Computed values

formula; symmetry; case; method; result; expt.
(100)-oriented Mg2Zn3SeS4 surface; I-4m2, tetragonal; -; r²SCAN; E_surf 0.6 J m-2; -
LiH5C3O4; P21/c; (10-2) surface; r2SCAN+rVV10; ionization potential 6.0 eV; -
CaWO4; I41/a, tetragonal; -; r2SCAN+U; heat of formation -2.8 eV per atom; formation enthalpy = -1624.2 kJ/mol, or -2.8056 eV/atom (scheelite, 298 K)
Mn3CoB4; Pm; (012) surface; r²SCAN; r2SCAN energy change on adsorption of H2O without dissociation -0.69 eV; -